DFT results

Q: What does r2SCAN+rVV10 give for tetrakis(dimethylamido)titanium adsorbed on a full inhibitor layer of acetic acid (bound by AcOH + OH* → C2H3O2* + H2O; 3.4 per nm²) on a-SiO2 slab with 4.1 surface OH per nm² (lateral cell area: 1.45 nm²) (remark: not checked against measurements; one patch of a glass that a learned potential made; the slab has a lower form)?
A: The non-dissociative adsorption energy (negative if bound) is -0.73 eV.

Q: What does r2SCAN+rVV10 give for MoCl5 adsorbed on a full inhibitor layer of aniline (bound by aniline → C6H6N* + ½ H2; 2.0 per nm²), less one molecule per cell, on bare W(110) (1.48 nm² cell) (remark: not checked against measurements)?
A: The non-dissociative adsorption energy (negative if bound) is -7.21 eV.